With r2SCAN+rVV10, we obtain for the tetragonal MgF2(110)/rhombohedral GeTe(11-20) interface a work of separation of 0.243 J/m², a shortest distance across of 2.68 Å and an interface dipole of 0.144 eV.

Calculations on the cubic NaF(100)/tetragonal ScVO4(110) interface with r2SCAN+rVV10 yield a work of separation of 0.462 J/m², a shortest distance across of 2.14 Å and an interface dipole of -2.61 eV.

Calculations on Fm-3m LiBr(110) on I4/mmm Dy2O2Te(103), fit 2 with r2SCAN+rVV10 yield a work of separation of 0.775 J/m², a shortest distance across of 1.88 Å and an interface dipole of -0.196 eV.

With r2SCAN+rVV10, we obtain for the tetragonal CuAlS2(110)/cubic GaP(110) interface a work of separation of 1.65 J/m², a shortest distance across of 2.23 Å and an interface dipole of 0.137 eV.

With r2SCAN+rVV10, we obtain for the rock-salt LiI(100)/orthorhombic Na3AgO2(110) interface a work of separation of 0.784 J/m², a shortest distance across of 1.72 Å and an interface dipole of 1.40 eV.

With r2SCAN+rVV10, we obtain for the trigonal GeO2(10-10)/orthorhombic AlGaN2(100) [wurtzite (11-20)] interface a work of separation of 3.55 J/m², a shortest distance across of 1.82 Å and an interface dipole of 0.932 eV.

Calculations on the cubic YSb(100)/hexagonal Cr2AlC(10-10) interface with r2SCAN+rVV10 yield a work of separation of 1.19 J/m², a shortest distance across of 2.62 Å and a contact potential of -0.331 eV.

Calculations on the cubic Ir(111)/rock-salt LiF(100) interface, lattice match 2 with r2SCAN+rVV10 (remark: this method failed a lab check: work of separation) yield a work of separation of 0.431 J/m².

Calculations on the cubic KCl(100)/cubic PbSe(100) interface with r2SCAN+rVV10 yield a work of separation of 0.445 J/m², a shortest distance across of 3.27 Å and an interface dipole of -0.778 eV.

With r2SCAN+rVV10, we obtain for the perovskite GdScO3(110)/hexagonal WSe2(0001) interface a work of separation of 0.396 J/m², a shortest distance across of 3.09 Å and an interface dipole of -0.206 eV.

Calculations on the cubic LaS(100)/MAX-phase V2GaC(0001) interface, lattice match 2 with r2SCAN+rVV10 yield a work of separation of 2.06 J/m², a shortest distance across of 2.41 Å and a contact potential of -2.85 eV.

With r2SCAN+rVV10, we obtain for the tetragonal CdGeAs2(100)/cubic CaS(100) interface a work of separation of 0.613 J/m², a shortest distance across of 2.46 Å and an interface dipole of 1.02 eV.

Calculations on P-31c Ti3O(0001) on Fd-3m Si(111) with r2SCAN+rVV10 (remark: this method failed a lab check: work of separation) yield a work of separation of 3.89 J/m².

Calculations on the monoclinic Ni3Sn4(100)/monoclinic Cu2SiSe3(010) interface with r2SCAN+rVV10 (remark: this method failed a lab check: work of separation) yield a work of separation of 1.71 J/m².

With r2SCAN+rVV10, we obtain for the tetragonal YSi2(001)/TiO2(112) [I41/amd] interface (remark: this method failed a lab check: work of separation) a work of separation of 0.941 J/m².

With r2SCAN+rVV10, we obtain for the fcc Pb(100)/fcc Th(100) interface, lattice match 2 a work of separation of 2.01 J/m², a shortest distance across of 3.50 Å and a contact potential of 0.335 eV.

Calculations on the tetragonal BiOCl(001)/cubic NaCl(100) interface with r2SCAN+rVV10 yield a work of separation of 0.395 J/m², a shortest distance across of 2.75 Å and an interface dipole of 0.541 eV.

With r2SCAN+rVV10, we obtain for the hexagonal Ru(10-10)/cubic HfPdSn(110) interface (remark: this method failed a lab check: work of separation) a work of separation of 4.24 J/m².

Calculations on the rhombohedral HgIn(01-12)/zinc-blende AlSb(110) interface with r2SCAN+rVV10 (remark: this method failed a lab check: work of separation) yield a work of separation of 0.732 J/m².

Calculations on the ferroelectric orthorhombic HfO2(100)/cubic BaS(100) interface with r2SCAN+rVV10 yield a work of separation of 0.714 J/m², a shortest distance across of 2.59 Å and an interface dipole of 1.82 eV.

With r2SCAN+rVV10, we obtain for the trigonal ZrTe2(0001)/L21 Co2FeAl(111) interface a work of separation of 2.15 J/m², a shortest distance across of 2.53 Å and a contact potential of 0.975 eV.

Calculations on the delafossite PtCoO2(01-12)/cubic InSb(110) interface with r2SCAN+rVV10 (remark: this method failed a lab check: work of separation) yield a work of separation of 1.00 J/m².

Calculations on the cubic Xe(110)/cubic Lu2O3(110) interface with r2SCAN+rVV10 yield a work of separation of 0.201 J/m², a shortest distance across of 3.33 Å and an interface dipole of -0.296 eV.

Calculations on the CaFe2O4-type SrY2O4(001)/tetragonal AlInP2(100) [zincblende (110)] interface with r2SCAN+rVV10 yield a work of separation of 1.10 J/m², a shortest distance across of 1.76 Å and an interface dipole of -1.51 eV.